Computed values

bond scission of adsorbed CH₃NCH that gives CH₃N* and CH* on the Si-terminated (111) surface of CoSi₂
functional: optB88-vdW//rev-vdW-DF2
remark: the same calculation in rev-vdW-DF2 missed its lab check
activation barrier from the adsorbed reactant: 1.43 eV

reaction FeF₂(CO)(g) + e⁻ → FeF₂⁻(g) + CO⁺(g) + e⁻
functional: CCSD(T)//ωB97X-D3(BJ)
remark: not checked against measurements; spin-contaminated
thermochemical threshold energy at 0 K: 13.07 eV

SiFI2 adsorbed on Si/Ti-terminated C54-TiSi2(131) (axes a < b < c)
functional: r2SCAN+rVV10//rev-vdW-DF2
remark: the same calculation in rev-vdW-DF2 missed its lab check
formation energy (against HF(g), SiH4(g), HI(g) and H2(g)): -5.19 eV

cubic MgO (110) slab model (rock salt, Fm-3m, 10 cation layers, no substrate), 2×2 cell, with 3 H2O taken up on each face per 50 Å² cell
functional: LDA on r2SCAN+rVV10 geometries
remark: not checked against measurements
energy relative to the bulk rock salt (Fm-3m) phase and free H2O at 0 K: 10.2 meV per cation

Cp(ads) + O(ads) → cyclo[CCHCHCHCH](ads) + OH(ads) on the Ru(0001) surface
functional: RPBE//rev-vdW-DF2
activation barrier from the separately adsorbed reactants: 1.82 eV

Sc-doped, O-deficient tetragonal HfO₂ (P42/nmc) with Sc on 6.25% of cation sites and compensating vacancies on 1.56% of O sites, clamped to the polar phase's (111) plane at -2% biaxial strain, in its own lowest orientation, one quasi-random Hf30Sc2O63 cell
functional: DFT (LDA)
remark: the same calculation in r2SCAN+rVV10 missed its lab check
mean static permittivity (at fixed strain): 35.9
static permittivity normal to the film (at fixed strain, with its fourfold axis at about 55° to the film's normal): 43.4
lowest principal static permittivity (at fixed strain): 19.0
middle principal static permittivity (at fixed strain): 34.9
highest principal static permittivity (at fixed strain): 53.9

beta-Si3N4 in P63/m, vacancy of N next to a vacancy of Si, in its lowest form at each charge
functional: DFT-HSE06
remark: not checked against measurements
change in formation energy at a hydrostatic volume change of -1.5% (charge -1, Fermi level at the valence band top): -204 meV
change in formation energy at a hydrostatic volume change of +1.5% (charge -1, Fermi level at the valence band top): 170 meV
change in formation energy at -2% biaxial strain in the (001) plane (charge -1, Fermi level at the valence band top): -683 meV
change in formation energy at +2% biaxial strain in the (001) plane (charge -1, Fermi level at the valence band top): 411 meV
change in formation energy at -1% strain under uniaxial stress along [100] in the most favourable orientation (charge -1, Fermi level at the valence band top): -185 meV
change in formation energy at +1% strain under uniaxial stress along [100] in the most favourable orientation (charge -1, Fermi level at the valence band top): -5 meV

gas-phase ion-pair formation e⁻ + n-C3F7OCH3 → CF3CF2CF2OCH2⁺ + H⁻ + e⁻, parent molecule: heptafluoropropyl methyl ether
functional: PBE0-D3(BJ)//ωB97X-D3(BJ)
remark: not checked against measurements
thermochemical threshold energy at 0 K: 11.65 eV

LaRu4P12 in Im-3, r2SCAN structure
functional: DFT-r2SCAN
ballistic conductance per area (across the (001) plane): 0.139 ×10¹⁵ S/m²
ballistic conductance per area (across the (110) plane): 0.149 ×10¹⁵ S/m²
ballistic conductance per area (across the (111) plane): 0.155 ×10¹⁵ S/m²

α-Al₂O₃, chromium interstitial (Crᵢ)
functional: r2SCAN with HSE06 band edges
remark: a lower state may be missing; the guest may have taken a host atom's site; less sure for a partly filled d or f shell; an unsure finite-size correction; the host's gap may be too narrow
transition level above valence band (+3/+2): 3.87 eV
transition level below conduction band (+3/+2): 4.24 eV

bare TiN(100) versus amorphous Si3N4 with 4.3 NH2 and 4.3 NH per nm², initial uptake of (2,4-dimethylpentadienyl)(ethylcyclopentadienyl)ruthenium after the inhibitor acetylacetone (enol) (100 Pa; a full layer wherever it stays), precursor at 10 Pa
functional: transition-state theory on optB88-vdW//r2SCAN+rVV10 (no better than guessing on published processes)
remark: r2SCAN+rVV10 missed its lab check on sticking probabilities; first steps on ideal surfaces, not a film's selectivity; one patch of a glass that a learned potential made; the slab has a lower form; this approach missed its lab check on selectivity; uptake on Si3N4 may be too low; uptake on TiN(100) is rough
log10 of the uptake rate on TiN(100) over that on Si3N4 (150 °C): 2.0
log10 of the uptake rate on TiN(100) over that on Si3N4 (250 °C): 1.6
log10 of the uptake rate on TiN(100) over that on Si3N4 (350 °C): 1.2

metal-insulator-metal stack of monoclinic (010) HfO₂ with (001) TiN electrodes and an additional oxygen dose of 3.7 × 10¹⁴ atoms/cm², N atom (bonded to 5 Ti at 1.98 to 2.35 Å; 2.5 Å from the defect's centre; in the electrode's outer plane) at interstitial N (1.7 Å into the monoclinic HfO2(010) from the electrode's outer plane) in a stack
functional: r2SCAN ΔSCF
remark: atoms' shifts narrowly missed their lab check; one small model of the interface; includes a wider rearrangement of the stack
core-level N 1s binding-energy shift (relative to the same atom without the defect): -0.31 eV

isolated neutral Al–W diatomic system, lowest electronic state found, head-on collision, by centre-of-mass energy
functional: scalar-relativistic CCSD(T)
remark: not checked against measurements
distance of closest approach (at 300 eV): 0.784 Å

wurtzite-structure AlN with 16.7% of its cation sites occupied by Yb, stress-free, one quasi-random Al40Yb8N48 cell
functional: DFT-r2SCAN
remark: not checked against measurements
lattice constant a: 3.216 Å
lattice constant c: 5.062 Å

a free-standing (-111) film of 2 cation layers cut from monoclinic (P21/c) HfO2, in-plane lattice relaxed, with areas as cut, bare
functional: HSE06 on r2SCAN+rVV10 geometries
remark: not checked against measurements; the k-mesh can miss a band edge
electron affinity (from the bulk band edge, mean of both faces): 2.29 eV

gas-phase dissociation AsCl2(OEt) → AsCl2 + OEt
functional: r2SCAN-D4//ωB97X-D3(BJ)
remark: not checked against measurements; a structure keeps a stray imaginary mode
bond dissociation energy at 0 K: 2.97 eV

CaZrO₃ (perovskite), (001) film at +1% biaxial strain, space group P21/m, pseudocubic axes a ≤ b
functional: DFT (LDA)
remark: the same calculation in PBEsol on the r2SCAN+rVV10 structure missed its lab check
optical permittivity along a: 4.71
optical permittivity along b: 4.64
optical permittivity along c: 4.70

single Ru adatom on θ-TaN(0001), with a full layer of NH in the places of the next N
functional: rev-vdW-DF2
remark: the adatom is metastable, as it's lower once it enters or rearranges the surface; it has partly or wholly broken a bond of the surface; an idealized termination
distance to the nearest H atom (at its lowest site): 1.64 Å
height above the clean surface's outermost atom (at its lowest site): 0.02 Å
Bader charge (at its lowest site): 0.73 e
magnitude of its Hirshfeld spin moment (at its lowest site): 0.86 μB

amorphous mixed oxide of indium, gallium and zinc in the atomic proportions 5:1:6, O atom (bonded to 1 In, 1 Ga and 2 Zn; 2.84 Å from the defect) at interstitial H (charge -1; as H on metal; nearest metals Zn at 1.7 Å, Zn at 1.7 Å, Ga at 2.8 Å, Zn at 3.0 Å and In at 3.1 Å)
functional: LAK on r2SCAN geometries
remark: such values missed their lab check; a learned potential made the glass; usually not the lowest form at this charge
quadrupole coupling C_Q of ¹⁷O: 1.71 MHz

the reaction Ti(HBr)(NH)* → Ti(NH)* + HBr* on N/Ti-terminated TiN(100)
functional: rev-vdW-DF2
remark: this method missed its lab check; freeing the products takes more than this barrier; a reactant or product has no intact minimum
activation barrier from the adsorbed reactant: 0.40 eV

NH₂-terminated α-cristobalite SiO₂(101) (4.9 NH₂/nm²), band of the antisymmetric Si-N stretch of NH bonded to two Si (one mode per cell) at the reacting site after the step N-H* + SiMe3(NMe2) → N-SiMe3* + HNMe2, 1.6 nm² cell
functional: DFT-PBEsol
remark: not checked against measurements; one of several forms of this termination; the product may have lower forms; rough, from few k-points
infrared intensity (per cell, summed over both in-plane directions): 8.8 km/mol

AlN, carbon interstitial (Cᵢ), charge 0, spin 1, about Cs symmetry, nucleus: N with 4 Al at 1.88 to 1.92 Å, 2.9 Å from the atom with the most spin
functional: DD-PBE0 on HSE06 geometries
remark: the ground state is unsure
isotropic ¹⁴N hyperfine coupling a: 7.74 MHz
axial ¹⁴N hyperfine coupling b (A∥ = a + 2b): 1.14 MHz
quadrupole coupling eQVzz/h of ¹⁴N: 0.15 MHz
net spin on the atom (in its Voronoi cell): 0.046 electrons

Al in Fm-3m, Sn on Al's site at the coherent twin boundary on (111)
functional: r2SCAN (VASP)
Bader charge of Sn (on the site nearest the fault plane): -1.2 e
shortest Sn-Al distance (on the site nearest the fault plane): 2.893 Å
displacement of Sn off its site (on the site nearest the fault plane): 0.00 Å
Bader charge of Sn (far from the fault): -1.2 e
shortest Sn-Al distance (far from the fault): 2.894 Å
displacement of Sn off its site (far from the fault): 0.00 Å

a 3-atom Ti cluster on 4H-SiC(0001), with one H on each top Si atom, lowest form found, including any reaction with the surface
functional: r2SCAN+rVV10
remark: it reacts with the surface, and a lower structure may well be missing
shortest Ti-Ti distance within the cluster: 2.58 Å
shortest distance to a surface H atom: 1.85 Å
net Bader charge on the cluster: 3.71 e
net Hirshfeld spin moment on the cluster: 0.0 μB
adhesion energy against the free cluster frozen in this shape (positive if bound): 7.59 eV

gas-phase reaction [GaHCl2]2 → 2 GaHCl2
functional: a collision-limit estimate on ωB97M-V//PBE0-D3(BJ)
remark: not checked against measurements
log10 of an upper bound on the high-pressure rate constant in s⁻¹ (200 °C): 7.6
log10 of an upper bound on the high-pressure rate constant in s⁻¹ (300 °C): 9.5
log10 of an upper bound on the high-pressure rate constant in s⁻¹ (400 °C): 10.8

amorphous In-Ga-Zn oxide (In:Ga:Zn = 1:3:6), Zn atom (bonded to 4 O; 2.70 Å from the defect) at interstitial H (charge -1; as H on metal; nearest metals Zn at 1.7 Å, Zn at 1.7 Å, Ga at 2.6 Å, Zn at 2.7 Å and Ga at 3.0 Å)
functional: HSE06 on r2SCAN geometries
remark: such values missed their lab check; a learned potential made the glass; usually not the lowest form at this charge
quadrupole coupling C_Q of ⁶⁷Zn: 33.6 MHz

amorphous mixed oxide of indium, gallium and zinc in the atomic proportions 3:1:1, O atom (neighbours Ga at 1.87 Å (which has 5 O), In at 2.18 Å (5 O), In at 2.25 Å (6 O), In at 2.30 Å (5 O)), defect-free, quenched sample 3, 1 eV broadening, energy scale calibrated to ZnO's measured peak
functional: r2SCAN with a full core hole
remark: not checked against measurements; a learned potential made the glass
peak cross-section of the O K-edge absorption (1st of 3 peaks): 1.13 Mb
peak cross-section of the O K-edge absorption (2nd of 3 peaks): 0.95 Mb
peak cross-section of the O K-edge absorption (3rd of 3 peaks): 0.35 Mb

single copper adatom on copper (100) with germanium on a quarter of the top-layer lattice sites
functional: transition-state theory on RPBE with r2SCAN+rVV10's prefactor
remark: not checked against measurements; the added element's arrangement is assumed
rate per path of hopping in the easiest direction (25 °C): 6500 s⁻¹
rate per path of hopping in the easiest direction (100 °C): 380000 s⁻¹
rate per path of hopping in the easiest direction (250 °C): 4e+07 s⁻¹
rate per path of hopping in the easiest direction (400 °C): 5.2e+08 s⁻¹

monoclinic ZrO₂, nitrogen interstitial (Nᵢ), charge +3, C1 symmetry, local vibrational mode: the 3rd highest of 3
functional: DFT-r2SCAN
remark: its lab check passed, but had no case like this
isotope shift of the harmonic wavenumber (¹⁵N in place of ¹⁴N at the defect's N): -3.8 cm-1

ZnO, germanium atom occupying a zinc lattice site (Ge_{Zn}), charge +2
functional: DFT-PBEsol
on-site force constant of Ge (softest direction): 29.8 eV/Å²
on-site force constant of Ge (intermediate direction): 31.4 eV/Å²
on-site force constant of Ge (stiffest direction): 31.4 eV/Å²

atomic carbon occupying a subsurface interstice of the stepped Ir(211) facet, 1.4 C atoms/nm², most stable site 2.15 to 4.3 Å deep
functional: rev-vdW-DF2
vibrational frequency of C in the fixed host (lowest of three modes): 583 cm⁻¹
vibrational frequency of C in the fixed host (middle of three modes): 593 cm⁻¹
vibrational frequency of C in the fixed host (highest of three modes): 597 cm⁻¹

conversion of [Hf(OH)₄(H₂O)₂] to [Hf(NH₃)(OH)₄(H₂O)] in water with uptake of NH₃ and release of H₂O
functional: ωB97M-V/C-PCM//B3LYP-D4 with no outer waters
remark: not checked against measurements, and ωB97M-V/SMD's mean absolute error on binding constants is 8.1 log units
log10 of the equilibrium constant at 25 °C: 3.0